Calculated properties

SevenNet-l3i5 (machine-learned potential) run on Tl3PO4 (space group P63), As substituting for P, 1 in 4 finished: substitution energy = 3.75 eV
rVV10 run on AsP₃ (space group Cm), point defect Sn_As, site fraction 1/12 finished: substitution energy = 0.13 eV
r²SCAN+rVV10 run on TaSnPtS₆ (space group P1), point defect Nb_Ta, site fraction 1/4 (remark: doubtful: the cells may differ in a second way, such as a distortion that only some of them made, so their differences needn't come from the stated change) finished: substitution energy = -0.56 eV
SevenNet-l3i5 (machine-learned potential) run on PtNi₃ (space group P6₃/mmc), point defect Co_Ni, site fraction 1/18 finished: substitution energy = 0.14 eV
DFT (PBEsol) run on MgAl2Se4, In substituting for Al in a sheet, 1 in 8 finished: substitution energy = 0.79 eV
DFT-LDA run on Sc₄InC₂S (space group P-6m2), point defect Zn_In, site fraction 1/4 (remark: doubtful: it includes the strain energy of another functional's geometry) finished: substitution energy = 1.04 eV
LDA+SOC run on HfPdSi (space group Pnma), Bi substituting for Si, 1 in 8 finished: substitution energy = 2.70 eV
mBEEF run on In5Ga2As7 (space group Cm), Ge substituting for Ga (site 1 of 2), 1 in 6 (remark: doubtful: it includes the strain energy of another functional's geometry) finished: substitution energy = 1.03 eV
HSE06 hybrid DFT run on La₃Fe₂Sn₇ (space group P2/m), point defect Ca_La (next to 4 Fe and 10 Sn), site fraction 1/6 (remark: doubtful: it includes the strain energy of another functional's geometry) finished: substitution energy = 1.00 eV
r2SCAN meta-GGA run on Hf₄CN (space group Cmmm), point defect W_Hf (next to 2 C and 1 N), site fraction 1/16 finished: substitution energy = 1.15 eV
r2SCAN meta-GGA run on cubic SrTiO₃ (space group Pm-3m), point defect H_O, site fraction 1/24 finished: substitution energy = 4.40 eV
HSE06+D3(BJ) run on Sr₂CoO₂Br₂ (space group I4/mmm), point defect N_O, site fraction 1/10 finished: substitution energy = 5.01 eV
SevenNet-0 (machine-learned potential) run on CaLaIr (space group Pnma), point defect Sr_Ca, site fraction 1/8 finished: substitution energy = 0.22 eV
WC run on Cd5SSeTe3 (space group P1), Ga substituting for Cd (next to 1 S, 2 Se and 1 Te), 1 in 15 (remark: doubtful: it includes the strain energy of another functional's geometry) finished: substitution energy = 0.74 eV
DFT-LDA run on TeO₂ (space group C2/c), point defect Bi_Te, site fraction 1/8 (remark: doubtful: it includes the strain energy of another functional's geometry) finished: substitution energy = 0.60 eV
HSE06 hybrid DFT run on Sc₄AgCu₂Ga (space group R-3m), point defect Li_Ag, site fraction 1/4 finished: substitution energy = 0.88 eV